Simulation summary

* tetragonal WRh [P4/nmm]: HSE elastic constant C33 339.8 GPa, elastic constant C44 136.3 GPa, Poisson's ratio (Hill average) 0.355, longitudinal speed of sound in a polycrystal 5.202 km/s, transverse speed of sound in a polycrystal 2.466 km/s, elastic Debye temperature 337.2 K
* cubic AgCr4NiSe8 [F-43m]: GGA-PBEsol (remark: doubtful) lattice constant a 10.29 Å, density 6.128 g/cm³, mean distance to the nearest neighbour 2.413 Å
* hexagonal KGaSi [P6_3/mmc]: r²SCAN mean electron mass 0.32 m_e
* monoclinic RbTaOI2Br2 [C2]: GGA-PBEsol (remark: doubtful: it includes the strain energy of another functional's geometry) energy of formation -1.6 eV/atom